r2SCAN meta-GGA gives Zr6GaBi2 in P-62m a nearest neighbours (Zr–Ga) of 2.72 Å and a nearest neighbours (Zr–Bi) of 3.00 Å. r2SCAN meta-GGA predicts that monoclinic ordered Hf1.5Zr0.5N in No. 12 has an interband ε2 (3 eV) of 10 and an interband ε2 (5 eV) of 7.0.